crystal; system; functional; remark; EB(Hf 4f7/2) (adsorbate-free surface E_vac = 0, calibrated to one experimental line) [eV]
amorphous HfO2 surface at a coverage of 6.7 OH per nm²; "surface Hf atom (bonded to 6 O, and to 2 O of the adsorbate; 3.1 Å below the adsorbate-free surface's top heavy atom) beside reacted tBuCOOH (split into C5H9O2 (on Hf) and H (on O)), surface coverage 0.84 nm⁻²"; HSE06 ΔSCF on r2SCAN+rVV10 geometries; "its lab check passed, but had no case like this; one small patch, and a learned potential made the glass; its calibration, in a metal, may not carry over; other products may be lower; less sure for a transition metal in a compound"; 20.93